formula	symmetry	case	functional	remark	substitution energy [eV]
Ta3TiV2C6	P3m1	Si substituting for C (site 2 of 6), 1 in 24	r2SCAN	doubtful: the cells may differ in a second way, such as a distortion that only some of them made, so their differences needn't come from the stated change	3.98